{"formula": "Ti₂MoRu", "sg": "P4/mmm", "xc": "r²SCAN", "formation energy from the elements [eV per atom]": -0.42}
{"formula": "RbSrCuF6", "sg": "Imma", "xc": "r²SCAN", "formation energy from the elements [eV per atom]": -2.86}
{"formula": "Sc6RhGa5", "sg": "Cmmm", "xc": "r²SCAN", "formation energy from the elements [eV per atom]": -0.71}
{"formula": "Mn₂Pd₈Sn", "sg": "C2/m", "xc": "r²SCAN", "formation energy from the elements [eV per atom]": -0.42}
{"formula": "ScI₂Br", "sg": "Immm", "xc": "r2SCAN+rVV10", "formation energy from the elements [eV per atom]": -1.55}
{"formula": "Zr₅Fe₄Au", "sg": "P4/mmm", "xc": "r²SCAN", "formation energy from the elements [eV per atom]": -0.14}
{"formula": "BaAuZn11", "sg": "C2/m", "xc": "r²SCAN", "formation energy from the elements [eV per atom]": -0.15}
{"formula": "LaEuBr₄", "sg": "C2/c", "xc": "r2SCAN+rVV10", "formation energy from the elements [eV per atom]": -2.21}
{"formula": "C₁₅H₁₅F₃N₂O₂S", "sg": "P1̄", "xc": "r2SCAN+rVV10", "formation energy from the elements [eV per atom]": -0.35}
{"formula": "Fr₂(OH)Cl", "sg": "P2₁/m", "xc": "r2SCAN+rVV10", "formation energy from the elements [eV per atom]": -1.73}
{"formula": "trinickel tetraselenide", "sg": "P1̄", "xc": "r²SCAN", "formation energy from the elements [eV per atom]": -0.32}
{"formula": "Li₂CdIrF₈", "sg": "Cmmm", "xc": "r²SCAN", "formation energy from the elements [eV per atom]": -2.36}
{"formula": "AgBi", "sg": "P6₃/mmc", "xc": "r2SCAN+rVV10", "formation energy from the elements [eV per atom]": 0.12}
{"formula": "Sc₄CoCu₂Ga", "sg": "R3̄m", "xc": "r²SCAN", "formation energy from the elements [eV per atom]": -0.38}
{"formula": "BaCaMnTe₃", "sg": "Pnma", "xc": "r2SCAN+rVV10", "formation energy from the elements [eV per atom]": -1.48}
{"formula": "Nb₂SiTe₄", "sg": "P2/m", "xc": "r2SCAN+rVV10", "formation energy from the elements [eV per atom]": -0.52}
{"formula": "MnNbO₄", "sg": "Pm", "xc": "r2SCAN+U", "formation energy from the elements [eV per atom]": -2.53}
{"formula": "MgTa₂Pd₉", "sg": "I4/mmm", "xc": "r²SCAN", "formation energy from the elements [eV per atom]": -0.48}
{"formula": "Tl₄PbI₆", "sg": "Pbam", "xc": "r2SCAN+rVV10", "formation energy from the elements [eV per atom]": -0.74}
{"formula": "Pt₃In₂Sb", "sg": "Cmcm", "xc": "r²SCAN", "formation energy from the elements [eV per atom]": -0.61}
{"formula": "Rb₂ZnU₂S₆", "sg": "C2/m", "xc": "r2SCAN+rVV10", "formation energy from the elements [eV per atom]": -1.51}
{"formula": "vanadium", "sg": "Fd3̄m", "xc": "r²SCAN", "formation energy from the elements [eV per atom]": 0.11}
{"formula": "Ca₃(SeO₃)₂I₂", "sg": "C2/c", "xc": "r²SCAN", "formation energy from the elements [eV per atom]": -2.01}
{"formula": "CaEu₂OsO₆", "sg": "P2₁/c", "xc": "r²SCAN", "formation energy from the elements [eV per atom]": -2.64}